First-principles data

With LDA on r2SCAN+rVV10 geometries, we obtain for a free-standing (111) film of 5 cation layers cut from polar orthorhombic (Pca21) ZrO2 (polar axis c, with 1 × (O replaced by N on the positive face and O replaced by F on the negative face) per 46 Å² cell) (remark: not checked against measurements) a surface energy (mean of both faces, relative to the crystal and free HF and NH3 and H2O at 0 K) of 1.5 J m-2, an energy relative to the bulk monoclinic (P21/c) phase and free HF and NH3 and H2O at 0 K of 479.7 meV per cation, a total energy of the corresponding bulk phase relative to the bulk m-phase (P21/c) of 40.1 meV per cation, an energy change from the bare film (per pair of charges put on the faces, taking up HF and NH3 and giving off H2O, negative if favorable) of 0.031 eV and an E_vac(P+ face) − E_vac(P− face) of -0.32 eV.
Calculations on the gas-phase dissociation ReO2(OMe) → ReO(OMe) + O with B2GP-PLYP-D3(BJ)//ωB97X-D3(BJ) (remark: not checked against measurements) yield a ΔE_diss(0 K) of 7.17 eV.
Calculations on N at the Σ9 symmetric tilt grain boundary with [1-10] tilt axis and (114) habit plane in fcc Cu (one solute atom per 1.08 nm²) with GGA-PBEsol (remark: only its sign in r2SCAN was checked against measurements; the fracture surfaces are metastable) yield a change in ideal work of separation per segregant atom, Rice-Wang thermodynamic model, segregant remaining at its as-fractured site (negative if embrittling) of -0.32 eV.
With GGA-PBEsol, we obtain for Ca and Hf co-doped wurtzite AlN (8.33% and 8.33% of cation sites, respectively) ((0001) film at +1% biaxial strain, one quasi-random Al40Ca4Hf4N48 cell, single domain) (remark: not checked against measurements) a piezoelectric stress coefficient e33 of 2.10 C/m², a piezoelectric stress coefficient e31 of -0.64 C/m², a piezoelectric stress coefficient e15 of -0.29 C/m² and an e31,f piezoelectric coefficient of a substrate-clamped film of -1.63 C/m².
Calculations on Heusler Ni2VAl (r2SCAN structure) with HSE (remark: the lattice has imaginary phonons at 295 K in one or more functionals) yield a G/A (ballistic) across (001) of 0.604 ×10¹⁵ S/m², a G/A (ballistic) across (110) of 0.643 ×10¹⁵ S/m² and a G/A (ballistic) across (111) of 0.673 ×10¹⁵ S/m².
With B3LYP-D4/C-PCM, we obtain for the transition state in the aqueous cleavage of the Ti-N bond of Ti(NH2)3-NHTi(NH2)3 (a cluster model of a nitrogen-rich nitride of Ti) by water (3 further explicit waters, in pure water, hydrolysis; at this point: Ti-N breaks) a d(Ti–N) for the bond to the leaving group of 3.113 Å and a magnitude of the imaginary frequency ν‡ of 106 cm⁻¹.
With r2SCAN+rVV10, we obtain for wurtzite AlN with Mg on 8.33% of the cation sites and Si on 8.33% of the cation sites (stress-free, one quasi-random Al40Mg4Si4N48 cell) (remark: this method missed its lab check) a thickness-extensional coupling factor squared, k_t² of 6.9 %.
With ωB97X-D3(BJ), we obtain for a ligand-exchange intermediate for TiF4(g) + AlH3(g) → TiHF3(g) + AlH2F(g) (singlet, with both the old and the new bonds) a Ti–F distance (bond broken in the reaction) of 2.02 Å, a Mayer bond order of the reaction's scissile Ti–F bond of 0.37, an Al–H distance (bond broken in the reaction) of 1.74 Å, a Mayer bond order of the reaction's scissile Al–H bond of 0.41, a distance between the Ti and H atoms that become bonded in the reaction of 1.82 Å and a Ti-H Mayer bond order (bond formed by the reaction) of 0.56.
Calculations on the aqueous equilibrium [PO3(OH)]²⁻ ⇌ [PO4]³⁻ + H⁺ with r2SCAN-D4/SMD//B3LYP-D4 with 12 explicit outer waters (remark: the same calculation in ωB97M-V/SMD missed its lab check; the method's mean absolute error on like measurements is 2.6 log units) yield an ionisation constant pKa at 25 °C of 9.0.
Calculations on Al0.75Sc0.25N (wurtzite), Y content 16.7% of cation sites ((0001) film at +3% biaxial strain, one quasi-random Al28Sc12Y8N48 cell) with LDA (remark: not checked against measurements) yield a longitudinal bulk acoustic wave velocity along the c axis, open circuit of 7.64 km s⁻¹.
Calculations on Si-doped InGaZnO4 (R3m, 25% of In sites substituted, 3.1×10²¹ cm⁻³) (crystal with Ga and Zn in separate layers, periodic array of neutral dopants, at the undoped r2SCAN lattice, no spin-orbit coupling) with HSE06 on r2SCAN geometries (remark: not checked against measurements) yield a free-electron-to-donor ratio n/ND of 1 and a calculated Eg (undoped host) of 2.996 eV.
Calculations on interstitial As in h-BN (space group P63/mmc) with DD-RSH-CAM (remark: a lower state may be missing; this method missed its lab check on levels) yield a no-phonon line energy for electron trapping by the defect in charge state +1 of 3.84 eV, a reorganisation energy λ for electron capture by a centre of charge +1 of 0.61 eV, an avg. phonon energy (e⁻ capture at q = +1) of 87 meV, a classical activation energy for non-radiative electron capture by a centre of charge +1 of 4.30 eV, a photoluminescence peak energy for radiative recombination of a conduction-band electron with the defect in charge state +1 of 3.23 eV and a FWHM at 300 K of the luminescence from electron capture by a centre of charge +1 of 0.56 eV.
Calculations on MoNi4 (space group I4/m) (r2SCAN structure) with r2SCAN + Boltzmann transport with a constant mean free path (remark: this method missed its lab check) yield a 295 K ordinary Hall coeff. (low field, B along a, − for electrons, + for holes) of 0.532 ×10⁻¹⁰ m³/C, a low-field ordinary Hall coeff. (295 K, B ∥ c, n-type negative) of 1.79 ×10⁻¹⁰ m³/C and an ordinary RH at 295 K (low-field limit, directional average, negative if electron-like) of 0.951 ×10⁻¹⁰ m³/C.
Calculations on wurtzite AlN with Sc on an Al site and O on an N site, paired, at the 180° domain wall on (21-30) (an IDB* with a kink every 2½ cells, whose step moves those kinks, charge +1, defect at (0.333, 0.667, 0) and (-0.333, 0.333, 0) of the non-polar parent's cell, one defect per 123 Å² of wall) with r2SCAN on r2SCAN+rVV10 geometries (remark: not checked against measurements; uncorrected for its images' field, which can attract the wall) yield a defect binding energy at the domain wall, where positive values favor binding of 0.199 eV and an energy difference between the two domains (absolute value) of 0.000 eV.
Calculations on Pt(MeCp)Me3 adsorbed on bare θ-TaN(0001), ending in Ta (coverage 1.12 per nm², intact) with vdW-DF2 (remark: partly dissociated, with a bond stretched by over 18%; the surface is metastable, as it has a lower form; at best metastable, as a reacted form is lower in r2SCAN+rVV10) yield a shortest C-Ta bond length between adsorbate and surface of 2.16 Å.
Calculations on O vacancy in amorphous In–Ga–Zn–O with a cation ratio In:Ga:Zn of 1:3:2 (168-atom sample no. 7, Fermi level at the conduction band minimum, against ½O2) with HSE (remark: a learned potential made the glass; not checked against measurements) yield a minimum formation energy among the sites for charge +2 of 3.31 eV and a minimum formation energy among the sites for charge 0 of 2.32 eV.